Q: What does MACE-MPA-0 (machine-learned potential) give for RbNaPb2Cl6 (space group P4/mmm)?
A: The lowest optical phonon frequency at Γ (imaginary shown as negative) is -93.09 cm-1.

Task: estimate the GGA-PBEsol result for Ta₂S₅ (space group Pmmn).
Answer: lowest optical phonon frequency at Γ (imaginary shown as negative) 25.65 cm-1

Q: What does PET-MAD-S 1.6 (machine-learned potential) give for cubic perovskite silver tantalate?
A: The lowest optical phonon frequency at Γ (imaginary shown as negative) is -32.05 cm-1.

Q: What does GGA-PBE give for half-Heusler HfNiSi (-2.25% (001) biaxial strain)?
A: The lowest optical phonon frequency at Γ (imaginary shown as negative) is 239.6 cm-1.

Q: What does vdW-DF-cx give for CuAuBrI (space group Pmm2)?
A: The lowest optical phonon frequency at Γ (imaginary shown as negative) is -30.42 cm-1.

Q: What does PBE+D3(BJ) give for tetragonal barium dioxide (space group I4/mmm) (+1.6% (100) biaxial strain)?
A: The lowest optical phonon frequency at Γ (imaginary shown as negative) is 139.1 cm-1, the average electronic part of the relative permittivity is 3.520 and the long-wavelength index of refraction (isotropic average) is 1.876.
Experimentally, unstrained BaO2 (I4/mmm) has a refractive index of 1.85 (at 589 nm, greatest principal value).

Q: What does GGA-PBE give for CdHgPCl (space group Pmm2) (+1.2% (010) biaxial strain)?
A: The lowest optical phonon frequency at Γ (imaginary shown as negative) is 50.34 cm-1.

Task: estimate the GGA-PBEsol result for a 2D sheet of boron nitride (strained -1% along both in-plane axes).
Answer: lowest optical phonon frequency at Γ (imaginary shown as negative) 796.2 cm-1

Q: What does GGA-PBE give for Na2CO3 (space group C2/m)?
A: The lowest optical phonon frequency at Γ (imaginary shown as negative) is -81.84 cm-1, the average electronic part of the relative permittivity is 2.325 and the long-wavelength index of refraction (isotropic average) is 1.525.
Experimentally, it has a refractive index of 1.535 (powder).

Task: estimate the MACE-MPA-0 (machine-learned potential) result for Ti2PtZn (space group P4/mmm).
Answer: lowest optical phonon frequency at Γ (imaginary shown as negative) 100.0 cm-1

Task: estimate the GFN1-xTB (tight binding) result for InGaN₂ (space group R3m).
Answer: lowest optical phonon frequency at Γ (imaginary shown as negative) 77.24 cm-1

Q: What does r²SCAN give for KCdSb (space group P4/nmm) (-3% (001) biaxial strain) (remark: doubtful: the k-mesh, or the interpolation on it, may be too coarse)?
A: The lowest optical phonon frequency at Γ (imaginary shown as negative) is 30.75 cm-1.

Task: estimate the GGA-PBEsol result for Li₃LaBi₂ (space group P3̄m1).
Answer: lowest optical phonon frequency at Γ (imaginary shown as negative) 64.23 cm-1

Task: estimate the PET-OMat-S (machine-learned potential) result for Si₄GeSn₃ (space group Cm).
Answer: lowest optical phonon frequency at Γ (imaginary shown as negative) 50.38 cm-1

Task: estimate the GGA-PBEsol result for wurtzite cadmium(II) selenide (space group P6₃mc).
Answer: lowest optical phonon frequency at Γ (imaginary shown as negative) 33.00 cm-1

Q: What does GFN1-xTB (tight binding) give for PbGeSi₄N₈ (space group R3m)?
A: The lowest optical phonon frequency at Γ (imaginary shown as negative) is 128.9 cm-1.

Q: What does GGA-PBEsol give for NiCd₄ (space group I4/mmm)?
A: The lowest optical phonon frequency at Γ (imaginary shown as negative) is 49.46 cm-1.

Q: What does rigid-ion Morse (force field) give for theta-aluminium oxide?
A: The lowest optical phonon frequency at Γ (imaginary shown as negative) is 179.6 cm-1.

Q: What does GGA-PBEsol give for a 2D sheet of ZrSSe?
A: The lowest optical phonon frequency at Γ (imaginary shown as negative) is 114.5 cm-1.

Q: What does PET-OMat-S (machine-learned potential) give for Fe₂CoPd (space group P4/mmm)?
A: The lowest optical phonon frequency at Γ (imaginary shown as negative) is 125.4 cm-1.

Q: What does PET-OMat-S (machine-learned potential) give for SrNi₂GaSi (space group I4mm)?
A: The lowest optical phonon frequency at Γ (imaginary shown as negative) is 70.98 cm-1.

Q: What does rSCAN give for a 2D sheet of germanium(II) sulfide (remark: doubtful: it relaxed to a cell whose proportions differ from the given one's by over 8%)?
A: The lowest optical phonon frequency at Γ (imaginary shown as negative) is 99.51 cm-1.

Task: estimate the LDA result for CuPbSTe (space group R3m).
Answer: lowest optical phonon frequency at Γ (imaginary shown as negative) 23.57 cm-1

Q: What does GGA-PBEsol give for WSiC2 (space group R3m)?
A: The lowest optical phonon frequency at Γ (imaginary shown as negative) is 132.6 cm-1.

Q: What does SevenNet-l3i5 (machine-learned potential) give for TiTa2Nb2N5 (space group C2/m)?
A: The lowest optical phonon frequency at Γ (imaginary shown as negative) is 83.11 cm-1.

Q: What does GGA-PBEsol give for PbSnTi₂O₆ (space group P4/mmm)?
A: The lowest optical phonon frequency at Γ (imaginary shown as negative) is -172.1 cm-1.

Task: estimate the GGA-PBE result for LaLi₂ (space group P6/mmm).
Answer: lowest optical phonon frequency at Γ (imaginary shown as negative) 142.7 cm-1

Task: estimate the PET-OMat-S (machine-learned potential) result for PtAgCu₃ (space group Cm).
Answer: lowest optical phonon frequency at Γ (imaginary shown as negative) 101.9 cm-1

Task: estimate the MACE-MPA-0 (machine-learned potential) result for Mg₂H₂GeO₅ (space group Imm2).
Answer: lowest optical phonon frequency at Γ (imaginary shown as negative) 74.34 cm-1

Task: estimate the GGA-PBEsol result for iron diboride (space group Pnma) (-2% (010) biaxial strain).
Answer: lowest optical phonon frequency at Γ (imaginary shown as negative) 258.1 cm-1

Task: estimate the GFN1-xTB (tight binding) result for Si₂GeSn (space group Pm) (+3% (010) biaxial strain).
Answer: lowest optical phonon frequency at Γ (imaginary shown as negative) 30.33 cm-1

Q: What does GGA-PBE give for molybdenum monophosphide (space group I4₁md)?
A: The lowest optical phonon frequency at Γ (imaginary shown as negative) is 148.1 cm-1.